- tetragonal ordered SrZr$_{0.5}$Ti$_{0.5}$O$_3$ (No. 123): r2SCAN meta-GGA mass density 5.190 g/cm^3, mean nearest-neighbor separation 2.151 angstrom, lattice parameter a 5.688 angstrom, lattice constant c 4.058 angstrom, average distance from Sr to its 12 nearest neighbors 2.853 angstrom
- hexagonal Laves phase ZrAl$_2$: DFT (PBEsol) mass density 4.632 g/cm^3, mean nearest-neighbor separation 2.755 angstrom, lattice parameter a 5.254 angstrom, lattice constant c 8.709 angstrom, average distance from Al to its 6 nearest neighbors 2.651 angstrom; vs measured: density 4.561 g/cm³ (X-ray density), a = 5.282, c = 8.748 Å (Zn2Mg type)
- cubic GaB$_3$As$_4$ (No. 215): DFT (PBE) mass density 5.148 g/cm^3, mean nearest-neighbor separation 2.171 angstrom, lattice parameter a 5.061 angstrom, average distance from B to its 4 nearest neighbors 2.148 angstrom, average distance from Ga to its 4 nearest neighbors 2.335 angstrom
- Pd3Ru (Imm2): DFT (PBEsol) mass density 12.27 g/cm^3, mean nearest-neighbor separation 2.687 angstrom, lattice parameter a 2.708 angstrom, b-axis length 8.871 angstrom, lattice constant c 4.736 angstrom, average distance from Ru to its 12 nearest neighbors 2.713 angstrom
- rhombohedral Mg$_2$TiSnO$_6$ (No. 146): DFT (PBEsol) mass density 4.789 g/cm^3, mean nearest-neighbor separation 1.973 angstrom, lattice parameter a 5.172 angstrom, lattice constant c 13.97 angstrom, average distance from Mg to its 6 nearest neighbors 2.114 angstrom
- cubic ordered Li$_2$Se$_{0.25}$S$_{0.75}$ (No. 221): DFT (PBEsol) mass density 2.038 g/cm^3, mean nearest-neighbor separation 2.471 angstrom, lattice parameter a 5.728 angstrom, average distance from Se to its 8 nearest neighbors 2.523 angstrom, average distance from S to its 8 nearest neighbors 2.467 angstrom
- K3GaCl6 (Fm-3m): DFT (PBEsol) mass density 2.322 g/cm^3, mean nearest-neighbor separation 2.679 angstrom, lattice parameter a 10.46 angstrom, average distance from K to its 6 nearest neighbors 3.427 angstrom
- trigonal Sn$_3$CSi$_{12}$ (No. 156): DFT (PBEsol) mass density 3.544 g/cm^3, mean nearest-neighbor separation 2.254 angstrom, lattice parameter a 7.760 angstrom, lattice constant c 6.337 angstrom, average distance from Sn to its 4 nearest neighbors 2.555 angstrom, average distance from C to its 4 nearest neighbors 1.973 angstrom
- L12 FeNi3 (Pm-3m): DFT (PBE) mass density 8.671 g/cm^3, mean nearest-neighbor separation 2.504 angstrom, lattice parameter a 3.541 angstrom, average distance from Ni to its 12 nearest neighbors 2.504 angstrom, average distance from Fe to its 12 nearest neighbors 2.504 angstrom; vs measured: a = 3.54 Å (L1_2)
- tetragonal BaPbTi$_2$O$_6$ (No. 107): DFT (PBE) mass density 6.277 g/cm^3, mean nearest-neighbor separation 2.019 angstrom, lattice parameter a 5.486 angstrom, lattice constant c 9.428 angstrom, average distance from Ba to its 12 nearest neighbors 2.980 angstrom, average distance from Pb to its 12 nearest neighbors 2.922 angstrom
- orthorhombic ordered Ti$_4$CSe$_{0.5}$S$_{0.5}$ (No. 21): DFT (PBE) mass density 4.453 g/cm^3, mean nearest-neighbor separation 2.165 angstrom, lattice parameter a 6.403 angstrom, b-axis length 9.405 angstrom, lattice constant c 6.415 angstrom, average distance from S to its 6 nearest neighbors 2.260 angstrom
- α-quartz BeF$_2$: r2SCAN meta-GGA mass density 2.414 g/cm^3; vs measured: BeF2 (amorphous, glass): density 1.982 g/cm³
- orthorhombic ordered Cd$_{0.5}$Zn$_{0.5}$S$_{0.75}$Te$_{0.125}$Se$_{0.125}$ (No. 42): DFT (PBE) mass density 4.698 g/cm^3, mean nearest-neighbor separation 2.458 angstrom, lattice parameter a 8.146 angstrom, b-axis length 8.224 angstrom, lattice constant c 23.43 angstrom, average distance from Se to its 4 nearest neighbors 2.575 angstrom
- hexagonal Ti$_5$Al (No. 189): DFT (PBE) mass density 4.350 g/cm^3, mean nearest-neighbor separation 2.833 angstrom, lattice parameter a 5.028 angstrom, lattice constant c 4.643 angstrom, average distance from Ti to its 12 nearest neighbors 2.887 angstrom, average distance from Al to its 12 nearest neighbors 2.866 angstrom
- rhombohedral ordered Si$_{2.5}$Ge$_{0.5}$N$_4$ (No. 166): DFT (PBE) mass density 4.415 g/cm^3, mean nearest-neighbor separation 1.828 angstrom, lattice parameter a 5.562 angstrom, lattice constant c 13.69 angstrom, average distance from Ge to its 4 nearest neighbors 1.965 angstrom, average distance from Si to its 4 nearest neighbors 1.856 angstrom
- W2MoGe6 (C222): DFT-LDA mass density 11.38 g/cm^3, mean nearest-neighbor separation 2.620 angstrom, lattice parameter a 4.749 angstrom, b-axis length 8.241 angstrom, lattice constant c 6.709 angstrom, average distance from Ge to its 10 nearest neighbors 2.696 angstrom
- ScGa2AlN4 (Cm): DFT (PBE) mass density 5.611 g/cm^3, mean nearest-neighbor separation 2.080 angstrom, lattice parameter a 10.06 angstrom, b-axis length 3.047 angstrom, lattice constant c 5.244 angstrom, interaxial angle β in the conventional cell 100.0 °
- orthorhombic ordered Zn$_{0.5}$Hg$_{0.5}$S$_{0.75}$Se$_{0.25}$ (No. 25): DFT (PBE) mass density 6.061 g/cm^3, mean nearest-neighbor separation 2.448 angstrom, lattice parameter a 4.077 angstrom, b-axis length 8.104 angstrom, lattice constant c 5.862 angstrom, average distance from Zn to its 4 nearest neighbors 2.411 angstrom
- orthorhombic Sn$_9$Pb$_3$O$_{16}$ (No. 21): DFT (PBEsol) mass density 6.620 g/cm^3, mean nearest-neighbor separation 2.136 angstrom, lattice parameter a 12.29 angstrom, b-axis length 12.31 angstrom, lattice constant c 6.453 angstrom, average distance from Pb to its 3 nearest neighbors 2.177 angstrom
- Hf2GeSiO8 (I-4): DFT (PBE) mass density 7.932 g/cm^3, mean nearest-neighbor separation 1.798 angstrom, lattice parameter a 4.819 angstrom, average distance from Hf to its 8 nearest neighbors 2.204 angstrom
- ZrFe6Si5Ge (P-6m2): DFT (PBEsol) (remark: not the ground state) mass density 6.665 g/cm^3, mean nearest-neighbor separation 2.410 angstrom, lattice parameter a 4.869 angstrom, lattice constant c 7.758 angstrom, average distance from Ge to its 6 nearest neighbors 2.417 angstrom, average distance from Si to its 6 nearest neighbors 2.443 angstrom
- orthorhombic MoO$_3$ (No. 40): PBE+D3(BJ) mass density 3.847 g/cm^3, mean nearest-neighbor separation 1.754 angstrom, b-axis length 9.335 angstrom, average distance from Mo to its 4 nearest neighbors 1.800 angstrom; vs measured: MoO3 (Pnma): density 4.7 g/cm³ (298 K)
- monoclinic NaSbTeSe (No. 10): DFT (PBEsol) mass density 5.152 g/cm^3, mean nearest-neighbor separation 2.975 angstrom, lattice parameter a 7.304 angstrom, b-axis length 4.231 angstrom, lattice constant c 7.723 angstrom, interaxial angle β in the conventional cell 108.4 °
- rhombohedral ScGaAlInO$_6$ (No. 146): DFT-LDA mass density 5.797 g/cm^3, mean nearest-neighbor separation 1.929 angstrom, lattice parameter a 5.113 angstrom, lattice constant c 13.38 angstrom, average distance from Al to its 6 nearest neighbors 1.920 angstrom, average distance from In to its 6 nearest neighbors 2.161 angstrom